Computed values

1. arsenic(III) selenide, sheet: PBE electron effective mass m* 0.92 m_e
2. Mg₂TiSiO₆ in No. 146: PBE electron effective mass m* 2.16 m_e
3. ScInN2 in C2/m: LDA (remark: doubtful) electron effective mass m* 0.42 m_e
4. Sc₅GaN₆ in No. 12, +1.5% shear, axes [001] and [010]: PBE (remark: doubtful: the gap is so narrow that the bands may be inverted) electron effective mass m* 0.24 m_e
5. Pb2ZrHfO6 in Pmm2, -1.6% uniaxial strain along [001]: PBE electron effective mass m* 0.33 m_e
6. KBiZr2O6 in Pmm2, +3.6% uniaxial strain along [010]: PBE (remark: doubtful) electron effective mass m* 1.28 m_e
7. rock-salt SrS in Fm-3m: r2SCAN electron effective mass m* 0.42 m_e
8. GaAlPSb in No. 25: SCAN electron effective mass m* 0.16 m_e
9. SnSi₇Ge₈ in No. 8: GFN1-xTB (tight binding) (remark: doubtful) electron effective mass m* 0.32 m_e
10. InGaScAlO₆ in No. 8, -1.2% (001) biaxial strain: BLYP electron effective mass m* 0.35 m_e
11. HfZr₂TiO₈ in No. 21, +2% (001) biaxial strain: LAK electron effective mass m* 1.06 m_e
12. silicon dioxide in No. 46, +0.8% (001) biaxial strain: PBEsol electron effective mass m* 0.61 m_e [expt.: SiO2 (amorphous): electron mass = 0.5 m_e (film, tunnelling effective mass, thermally grown thin oxide, Fowler-Nordheim tunnelling)]
13. Ga₄Br₇ in No. 166: r2SCAN electron effective mass m* 0.59 m_e
14. InPS₃ in No. 12, constrained to the AgPS₃ lattice: rev-vdW-DF2 electron effective mass m* 1.26 m_e
15. niobia in No. 10, ε_[010] = -2%, uniaxial: r2SCAN electron effective mass m* 0.88 m_e [expt.: unstrained Nb2O5 (phase not stated): electron mass = 3 m_e (density-of-states)]
16. SrAl₂Se₄ in No. 66: vdW-DF-cx electron effective mass m* 0.21 m_e